Simulation summary

r2SCAN ΔSCF on r2SCAN+rVV10 geometries run on clean amorphous InGaZnO4 surface, surface O atom (bonded to 3 Zn, and to Ga of the adsorbate; 1.6 Å below the adsorbate-free surface's top heavy atom) beside intact adsorbed GaEt3, at a coverage of 0.86/nm² (remark: its lab check passed, but had no case like this; one small patch, and a learned potential made the glass; partly dissociated, with a bond stretched by over 18%; at best metastable, as a reacted form is lower) finished: binding energy Eb of the oxygen 1s level with respect to the vacuum level of the surface without adsorbates (calibrated to one measured line) = 536.43 eV, O 1s BE shift from the substrate signal = 0.39 eV, initial-state contribution to the substrate-referenced oxygen 1s binding-energy shift = 0.44 eV, final-state term of ΔEB(O 1s) relative to the substrate peak = -0.05 eV
r2SCAN ΔSCF on r2SCAN+rVV10 geometries run on clean (110) surface of molybdenum, O atom (in C4O4W; bonded to C, and to 2 Mo of the surface) of the adsorbed product of the step W(CO)5* → W(CO)4* + CO* (earlier: W(CO)6 dissociates at its bond to CO), at a coverage of 0.89/nm² (remark: its lab check passed, but had no case like this; the product may have lower forms) finished: O 1s core-level binding energy relative to EF (calibrated against one experimental peak) = 531.23 eV